DFT results

P1 Sn1 Te2 Y4 (P2/m, no. 10), P2/m atomic arrangement with 46% mixed pairs | r2SCAN+SOC | density of states within about 0.4 eV of the Fermi energy 0.302 states/eV per atom
MgLaIrGe2 (I-4m2) | LDA | density of states within about 0.2 eV of the Fermi energy 0.490 states/eV per atom
Mo1 Nb1 W3 (Fmm2, no. 42), +2% uniaxial strain parallel to [010] | PBEsol (remark: doubtful) | strain energy per atom 6.111 meV/atom
O4 Pb1 Pt1 (P2/m, no. 10) | PBEsol | bulk modulus 142 GPa
Ni6Zn2N (P4/mmm) | r2SCAN | density of states within about 0.2 eV of the Fermi energy 0.693 states/eV per atom
Al2 As1 Ga3 P4 (R3m, no. 160), cell parameters taken from Ga3Al2P4Sb | PBEsol | calculated minimum vertical band gap 1.180 eV
Ag6 Ca1 Ge2 (P4/mmm, no. 123), +2% (001) biaxial strain | HSE06 | cell volume per atom 20 Å³/atom
Mg1 Se2 (Pa-3, no. 205), cell parameters taken from MgTe2 | PBEsol (remark: doubtful) | hole effective mass mh* harmonically averaged over directions 0.892 m0